Simulation summary

Crystal, Space group, Case, Method, Remark, Result
Zn6ZrO8, #225, -, r²SCAN+D3(BJ), without LO-TO splitting, maximum zone-center phonon frequency (no LO-TO splitting) 648 cm-1
Rb2AuI, #160, -, PET-OMat-S (machine-learned potential), -, formation energy from the elements -0.9 eV per atom
CdSnZn2Te4, #12, +2% isotropic strain within the (010) plane, PET-OMat-S (machine-learned potential), -, volume 28 Å^3/atom
BaSrPt2O6, #38, using the BaCaPt2O6 cell parameters, PBEsol, without LO-TO splitting, maximum zone-center phonon frequency (no LO-TO splitting) 659 cm-1
HfZrMn4, #216, +1% axial strain along [110] at fixed cross-section, PET-OMat-S (machine-learned potential), -, lowest optical phonon frequency at Γ (imaginary shown as negative) 130.8 cm-1
Cd2Zn3S2Se3, Imm2, +0.5% biaxial strain in the (001) plane, r²SCAN, without LO-TO splitting, maximum zone-center phonon frequency (no LO-TO splitting) 298 cm-1
Sr3Ti2SnO9, #164, -, PBEsol, -, isotropic shear modulus μ (Hill approximation) 105.3 GPa; E_VRH 263.1 GPa; elastic constant C11 313.4 GPa; elastic constant C12 105.7 GPa; elastic constant C13 109.3 GPa
Pb3STeSe, C2/m, -, LDA, -, highest Γ-point phonon frequency of the simulation cell 192.1 cm-1